Computed values

individual Na atom on the (110) surface of Cu; r2SCAN+rVV10; d(ad–Cu), shortest, most stable site: 2.94 Å; vertical adatom height in the most favourable adsorption site, referenced to the clean surface's outermost atom: 1.91 Å; net Bader charge at the lowest-energy adsorption site: 0.82 e; absolute Hirshfeld spin moment of the adatom at its most stable site: 0.00 μB